1. O vacancy near an interface of the HfO2/SiO2/Si(001) stack, 0.7 Å into the amorphous SiO2 from interface 1, the upper (001) face of Si against SiO2, total charge 0, reaction: Si-Si + HF → Si-F + H-Si: RPBE (remark: one path at one site in one model; an end point may not be fully relaxed; the reactants have a lower arrangement; not checked against measurements) relative energy of the initial state (zero: separated neutral site and HF gas molecule) 0.21 eV
2. regular silicon–oxygen bond near the interface of amorphous SiO2 deposited on amorphous InGaZnO4 (model 2), 2.1 Å into the amorphous SiO2 from interface 1, total charge 0, reaction: Si-O + HF → Si-F + H-O: RPBE (remark: one path at one site in one model; may include a change elsewhere in the stack; not checked against measurements) relative energy of the initial state (zero: separated neutral site and HF gas molecule) 0.53 eV, saddle-point energy relative to the neutral site and HF at infinite separation 2.31 eV, energy of the reaction-path end point relative to the neutral site and HF at infinite separation 1.56 eV